First-principles data

AuCu<sub>2</sub>Mg in I-4m2, tetragonal by PET-MAD-S 1.6 (machine-learned potential) → lowest zone-center optical phonon frequency (negative if imaginary) 100.7 cm-1
U<sub>2</sub>N<sub>2</sub>Se in P-3m1, trigonal by DFT-PBEsol → unit cell dimension a 3.788 Å, c lattice constant 6.696 Å, density 11.63 g cm⁻³, average nearest-neighbor distance ⟨d<sub>NN</sub>⟩ 2.373 Å; vs measured: a = 3.863, c = 6.867 Å (Ce2O2S type, neutron diffraction)
AlVO<sub>4</sub> in I4<sub>1</sub>/amd, tetragonal by PET-MAD-S 1.6+D3(BJ) (machine-learned potential) → elastic tensor component C<sub>44</sub> 115.7 GPa, VRH Poisson's ratio 0.354
Ti<sub>6</sub>NiIn in Pm-3, cubic, at 1.5 GPa by TM → DOS within ~0.2 eV of E<sub>F</sub> 1.205 states/eV per atom
InGaAlAs3 in I4mm by r2SCAN-L → average volume per atom 22 Å^3/atom
Ac<sub>2</sub>SeTeF<sub>2</sub> in P-3m1, trigonal by TASK → theoretical E<sub>g</sub> 2.7 eV
Co<sub>3</sub>Zn<sub>2</sub>Ge in P-3m1, trigonal by DFT-r2SCAN → average volume per atom 11 Å^3/atom
tetragonal GdNbO<sub>4</sub>, +2.4% biaxial strain in the (001) plane by CHGNet 0.3.0 (machine-learned potential) → strain energy 9.958 meV atom⁻¹, mean in-plane normal stress in the tension-positive convention 4.901 GPa
InAlAs<sub>2</sub> in P3m1, trigonal, -3% biaxial strain in the (11-20) plane by TASK → theoretical E<sub>g</sub> 1.8 eV
Li<sub>2</sub>HgSiS<sub>3</sub>Se in Cm, monoclinic, Cm order with 50% unlike pairs by PET-OMat-S (machine-learned potential) → average volume per atom 22 Å^3/atom
In<sub>8</sub>AlGaP<sub>6</sub>As<sub>4</sub> in C2, monoclinic by PET-OMAD-S (machine-learned potential) (remark: without LO-TO splitting) → highest Γ-point phonon frequency 368 cm-1
ScTa<sub>2</sub>Ga<sub>4</sub> in I4/mmm, tetragonal by DFT-PBEsol → DOS within ~0.2 eV of E<sub>F</sub> 0.389 states/eV per atom
Mo2NbPtSe8 in P2/m, at 2 GPa by DFT-HSE06 → DOS within ~0.4 eV of E<sub>F</sub> 0.394 states/eV per atom
PtNi<sub>2</sub>Si in I-4m2, tetragonal, on the lattice of PtNi2Ga by DFT-PBEsol → DOS within ~0.2 eV of E<sub>F</sub> 0.722 states/eV per atom, ⟨v<sub>F</sub>⟩ 3.419 10⁵ m/s, largest local spin magnetic moment μ<sub>spin</sub> 0.000 Bohr magnetons
Mo<sub>3</sub>S<sub>2</sub>Te<sub>4</sub> in P3m1, trigonal, on the lattice of Sn3S2Te4 by rev-vdW-DF2 → total magnetic moment per atom 0.4 μB per atom
Ce<sub>4</sub>Pt<sub>3</sub>Au in Pmm2, orthorhombic by DFT (LDA) → formation enthalpy -0.8 eV/atom
Mn<sub>14</sub>CrCo in P4/mmm, tetragonal by DFT-r2SCAN → average volume per atom 10 Å^3/atom
AgCdInSe3 in Cm, Cm order with 57% unlike pairs by SevenNet-l3i5+D3(BJ) (machine-learned potential) → aggregate shear-wave velocity V<sub>S</sub> 1.405 km s⁻¹, elastic Debye temperature θ<sub>D</sub> 155.5 K
MgAu<sub>2</sub>SiS<sub>4</sub> in I-42m, tetragonal by DFT-PBEsol → formation enthalpy -0.5 eV/atom
In<sub>2</sub>ScB<sub>2</sub>N<sub>5</sub> in Cm, monoclinic, on the lattice of In2AlB2N5 by DFT-PBEsol → theoretical minimum direct energy gap 1.479 eV
BaCu<sub>2</sub>S<sub>2</sub> in I4/mmm, tetragonal, +3.6% shear strain between [001] and [100] by DFT-PBEsol → strain energy 2.327 meV atom⁻¹, shear stress 1.134 GPa
W<sub>5</sub>Ta in P4/mmm, tetragonal, -1% biaxial strain in the (001) plane by DFT-PBEsol → DOS within ~0.2 eV of E<sub>F</sub> 0.404 states/eV per atom, strain energy 5.458 meV atom⁻¹, mean in-plane normal stress in the tension-positive convention -5.580 GPa
Zr<sub>2</sub>WTi<sub>2</sub>C<sub>5</sub> in R3m, rhombohedral, +2% uniaxial strain along [0001], other dimensions held by PET-OMat-S (machine-learned potential) → strain energy 6.203 meV atom⁻¹, axial stress under uniaxial loading (tensile positive) 8.709 GPa
Ba<sub>2</sub>SrRuO<sub>6</sub> in Fm-3m, cubic by MS-PBEl → average volume per atom 16 Å^3/atom